{"formula": "Ba2H3F", "sg": "Pmc21, orthorhombic", "xc": "HSE", "calculated energy band gap [eV]": 4.7}
{"formula": "SrCo2N2", "sg": "Ibam, orthorhombic", "xc": "r²SCAN", "calculated energy band gap [eV]": 0.0}